Computed values

Task: estimate the SCAN result for SnSiO4 (Pmmm).
Answer: energy of formation -2.2 eV/atom

Q: What does PBEsol give for a neutral As-on-P antisite in GaAlPAs (Pmm2) (32-atom cell, from the pure elements)?
A: The defect formation energy is 0.2 eV.

Q: What does rev-vdW-DF2 give for a 2D sheet of cadmium chloride (R-3m, No. 166) (3 ML)?
A: The cleavage energy is 0.2 J/m2.

Task: estimate the MACE-MPA-0 (machine-learned potential) result for a TaZrC2(10-10) slab (R-3m, No. 166) (film 5.6 angstroms in thickness).
Answer: surface energy 3.3 J/m2

Q: What does r²SCAN+D3(BJ) give for the point defect Bi(Te) in zinc telluride (P6_422, No. 181) (x_Bi = 16.7%)?
A: The calculated gap between filled and empty levels is 0.000 eV.

Q: What does PBE+D3(BJ) give for a rock-salt rubidium fluoride(001) slab (film 5.7 angstroms in thickness)?
A: The electron affinity is 0.9 eV.

Q: What does PBE give for Cd3F2BrCl3 (Fmm2, No. 42)?
A: The energy of mixing from Cd3F2Br4 and Cd3F2Cl4 in the I4/mmm structure is 0.375 meV/atom.

Q: What does MACE-MPA-0 (machine-learned potential) give for a ReHfSi(10-10) slab (P-62m, No. 189) (film 12.0 angstroms in thickness)?
A: The surface energy is 2.8 J/m2.

Task: estimate the MS2 result for the neutral point defect Bi(V) in tetragonal scheelite bismuth vanadate (supercell size: 24 atoms, reference: pure elements) (remark: doubtful: it includes the strain energy of another functional's geometry).
Answer: defect formation energy 6.6 eV

Q: What does PBE give for the (11-20) surface of Ge3C (P3m1) (7.2 Å film)?
A: The electron affinity is 4.3 eV.

Q: What does PBE give for a GeSiO4(001) slab (P2_1, No. 4) (film 21.4 angstroms in thickness)?
A: The ionization energy is 8.1 eV.

Q: What does PBE give for a Zn5S3Se2(11-20) slab (R3m, No. 160) (film 5.8 angstroms in thickness)?
A: The ionization energy is 5.8 eV.

Task: estimate the PBEsol result for a 2D sheet of VWSe3S.
Answer: density of states within about 0.4 eV of the Fermi level 0.492 states/eV per atom and energy of mixing from WVS4 and WVSe4 as such sheets -2.758 meV/atom

Q: What does PBE+D4 give for the point defect Bi(Te) in Ga2In2Se3Te (P3m1, No. 156) (1-in-4 replacement) (remark: doubtful: the moment doesn't fit the electron count, so bands are partly filled on this k-mesh)?
A: The net spin moment of the cell is 0.666 μB and the largest spin moment on one atom is 0.359 μB.

Q: What does LDA give for GeSb2Se2Te2 (R3m, No. 160)?
A: The calculated smallest direct gap is 0.361 eV.

Q: What does AM05 give for a Mo2Nb(10-10) slab (P-3m1, No. 164) (film 7.9 angstroms in thickness) (remark: doubtful: the cells may differ in a second way, such as a distortion that only some of them made, so their differences needn't come from the stated change)?
A: The surface energy is 2.8 J/m2.

Task: estimate the PBEsol result for InAl3 (I4/mmm, No. 139).
Answer: calculated band gap 0.0 eV

Q: What does PBE give for a neutral Al vacancy (site 2 of 2) in Al3BN4 (P-42m) (under +2.4% of biaxial strain in the (001) plane, 32-atom cell)?
A: The net spin moment of the cell is 3 μB and the largest spin moment on one atom is 0.530 μB.

Task: estimate the PBEsol result for Sn2ZrHfPb4O12 (Amm2, No. 38).
Answer: mean distance from Zr to its 6 nearest neighbours 2.085 Å

Task: estimate the revPBE result for Ta2NbW3C5 (P1) (remark: doubtful: it includes the strain energy of another functional's geometry).
Answer: energy of formation -0.3 eV/atom

Task: estimate the PET-OMAD-S (machine-learned potential) result for a barium pernitride(010) slab (C2/c, No. 15) (film 4.4 angstroms in thickness).
Answer: surface energy 0.6 J/m2

Q: What does MACE-MPA-0 (machine-learned potential) give for Mg2Cs2BrCl2I3 (Pm, No. 6)?
A: The highest zone-centre vibration of the computed cell is 329.2 cm⁻¹ and the energy of mixing from Cs2Mg2Br3I3 and Cs2Mg2Cl3I3 in the Pm structure is -1.845 meV/atom.

Task: estimate the PBEsol result for the (110) face of roquesite (copper indium sulfide) (film 3.9 angstroms in thickness).
Answer: ionization energy 5.4 eV
In experiments on CuInS2 (I-42d), the ionisation energy is 5.05 eV.

Q: What does PBE give for a NiRuSi4(101) slab (P4/mmm, No. 123) (film 6.4 angstroms in thickness)?
A: The work function is 5.0 eV.

Task: estimate the PBEsol result for AlRhTh (P-62m, No. 189).
Answer: density of states within about 0.2 eV of the Fermi level 0.635 states/eV per atom, shear modulus (Hill average) 45.78 GPa, Young's modulus (Hill average) 122.7 GPa, elastic constant C11 170.2 GPa, elastic constant C12 82.27 GPa and elastic constant C13 117.1 GPa

Task: estimate the r2SCAN result for CuPd2Li (Fm-3m, No. 225).
Answer: calculated band gap 0.0 eV

Q: What does PBEsol give for NiCoB2 (Pmn2_1, No. 31)?
A: The bulk modulus is 304 GPa.

Q: What does optB88-vdW give for the point defect Mo(Ti) (site 1 of 2) in HfTi2CN2 (Imm2, No. 44) (1-in-10 replacement) (remark: doubtful: it includes the strain energy of another functional's geometry)?
A: The substitution energy is 2.5 eV.

Task: estimate the PBE result for a Na3As-type lithium phosphide(11-20) slab (film 6.3 angstroms in thickness).
Answer: ionization energy 4.1 eV

Q: What does PBEsol give for a RhTi(11-20) slab (R-3m, No. 166) (film 8.8 angstroms in thickness)?
A: The work function is 3.9 eV.

Q: What does PBEsol give for alpha-zinc diphosphide?
A: The lattice constant a is 5.027 Å, the lattice constant c is 18.37 Å, the density is 3.644 g/cm³, the mean distance to the nearest neighbour is 2.226 Å and the shortest distance between two atoms is 2.172 Å.
Measurements on it find a = 5.07, c = 18.65 Å (tetragonal) and a density of 3.51 g/cm³ (tetragonal).

Task: estimate the LDA result for Cu6Br5Cl (P31m, No. 157).
Answer: hole mass (harmonic mean over directions) 0.641 m_e, shear modulus (Hill average) 10.15 GPa, Young's modulus (Hill average) 28.90 GPa, highest zone-centre vibration of the computed cell 270.2 cm⁻¹, energy of mixing from CuCl and CuBr in the P63mc structure 1.303 meV/atom and Poisson's ratio (Hill average) 0.423